r2SCAN predicts that cubic indium monophosphide [F-43m, cubic] (shear plane (111), shear direction [11-2], isotropic tension held at 2 GPa, remaining stresses relaxed, with the hydrostatically expanded crystal as the stress and strain reference) has a distance between the In-P neighbours that the load stretches most (at 0% shear strain) of 2.584 Å, a distance between the In-P neighbours that the load stretches most (at 1.4% shear strain) of 2.585 Å, a distance between the In-P neighbours that the load stretches most (at 3.5% shear strain) of 2.586 Å, a distance between the In-P neighbours that the load stretches most (at 7% shear strain) of 2.589 Å, a distance between the In-P neighbours that the load stretches most (at 10.5% shear strain) of 2.593 Å and a distance between the In-P neighbours that the load stretches most (at 14% shear strain) of 2.600 Å.